Task: estimate the HSE06@PBE result for a two-dimensional crystal of PbSe in Cmcm (1 layer).
Answer: theoretical E<sub>gap</sub> 1.70 eV
When bulk PbSe (Fm-3m) is measured, the band gap is 0.27 eV (approximate).